DFT results

| Compound | Space group | System | Functional | Remark | Result |
|---|---|---|---|---|---|
| fluorite cadmium fluoride | - | (001) biaxial strain, ε = -1.6% | PBEsol | - | ΔE vs. the undeformed cell 4.246 meV atom⁻¹; average in-plane normal stress (+ tensile, − compressive) -3.237 GPa |
| GaAlP2 | P3m1 | +2% uniaxial strain along [0001] | GFN1-xTB (tight binding) | - | ΔE vs. the undeformed cell 3.531 meV atom⁻¹; σ_uniaxial (tensile > 0) 2.556 GPa |
| 3C-SiC | F-43m | +2% uniaxial strain along [110], other dimensions held | EDIP (force field) | - | ΔE vs. the undeformed cell 5.523 meV atom⁻¹; σ_uniaxial (tensile > 0) 8.401 GPa |
| rhombohedral ordered Mg0.5Zn0.5O | R-3m | (0001) in-plane biaxial strain of +4.5%, no out-of-plane cell relaxation | LDA | - | ΔE vs. the undeformed cell 47.18 meV atom⁻¹; average in-plane normal stress (+ tensile, − compressive) 16.92 GPa |
| tetragonal Al1 B2 N3 | I-4m2 | (001) biaxial strain, ε = +0.8% | revPBE | - | ΔE vs. the undeformed cell 1.612 meV atom⁻¹; average in-plane normal stress (+ tensile, − compressive) 4.551 GPa |
| cubic Au1 In2 | Fm-3m | (001) biaxial strain, ε = -2% | PBEsol+D3(BJ) | doubtful | ΔE vs. the undeformed cell 5.253 meV atom⁻¹ |
| graphite (carbon) | P63/mmc | (0001) biaxial strain, ε = +1.2% | optB88-vdW | - | ΔE vs. the undeformed cell 9.289 meV atom⁻¹; average in-plane normal stress (+ tensile, − compressive) 13.91 GPa |
| rhombohedral germanium telluride | - | -3% uniaxial deformation along [1-100] | r2SCAN | - | ΔE vs. the undeformed cell 5.464 meV atom⁻¹; σ_uniaxial (tensile > 0) -2.038 GPa |
| tetragonal lanthanum fluorosulfide | P4/nmm | (001) biaxial strain, ε = +3% | PET-MAD-S 1.6 (machine-learned potential) | - | ΔE vs. the undeformed cell 14.41 meV atom⁻¹; average in-plane normal stress (+ tensile, − compressive) 3.736 GPa |
| trigonal Al1 Ga2 N3 | P3m1 | (0001) biaxial strain, ε = +2% | PBEsol | - | ΔE vs. the undeformed cell 11.94 meV atom⁻¹; average in-plane normal stress (+ tensile, − compressive) 8.509 GPa |
| zinc-blende ZnS | F-43m | -3% biaxial strain in the (001) plane, other dimensions held | Stillinger-Weber (force field) | - | ΔE vs. the undeformed cell 26.56 meV atom⁻¹; average in-plane normal stress (+ tensile, − compressive) -8.876 GPa |
| tetragonal Si5 Sn1 | I-4m2 | (001) biaxial strain, ε = +1.5% | LDA | - | ΔE vs. the undeformed cell 4.247 meV atom⁻¹; average in-plane normal stress (+ tensile, − compressive) 2.072 GPa |